DFT results

| formula | space group | case | functional | lowest optical phonon at the zone centre (negative if imaginary) [cm⁻¹] |
|---|---|---|---|---|
| CsCl-type LiAg | Pm3̄m, No. 221 | +2% biaxial strain in the (110) plane | r2SCAN | 292.0 |